Calculated properties

Within HSE06 hybrid DFT, substitutional lutetium on the hafnium site in monoclinic HfO₂ (spin-polarized, total moment 1 μB at charge state 0 and 0 μB at charge state -1) (remark: the same atoms are lower as another defect; such values missed their lab check) is found to have an effective phonon energy (charge 0, along the 0/-1 configuration coordinate) of 25 meV, a relaxation energy (charge -1, from the geometry of charge 0) of 1.22 eV, a Huang Rhys factor (charge -1, from the geometry of charge 0) of 35, an effective phonon energy (charge -1, along the 0/-1 configuration coordinate) of 29 meV and an emission width at 0 K (electron capture at charge 0) of 0.54 eV.